Computed values

| formula | space group | case | theory | strain energy [meV/atom] | uniaxial stress (tension positive) [GPa] |
|---|---|---|---|---|---|
| Ni3CoSi8 | Cmmm, no. 65 | +4.5% uniaxial deformation along [010], cell otherwise fixed | PET-MAD-S 1.6 (machine-learned potential) | 16.72 | 8.589 |
| tetragonal perovskite TiPbO3 | - | uniaxial strain ∥ [001]: +1.2% | SevenNet-l3i5 (machine-learned potential) | 0.204 | 0.390 |